DFT results

orthorhombic Cs₂Zn₃S₄ (Ibam, No. 72) | HSE06 | calculated least direct gap 3.99 eV | calculated band gap with spin-orbit coupling 3.95 eV
K2TiSi3O9 (P63/m) | HSE06 | calculated least direct gap 5.20 eV | density 2.95 g/cm³ | energy above competing phases -21 meV/atom
rhombohedral ordered K₀.₅Li₀.₅ScTe₂ (R3̄m, No. 166) | HSE06 | calculated least direct gap 2.15 eV | calculated band gap with spin-orbit coupling 1.05 eV
orthorhombic BiIn₂O₂F₅ (Cmc2₁, No. 36) | HSE06 | calculated least direct gap 3.42 eV | calculated band gap with spin-orbit coupling 3.32 eV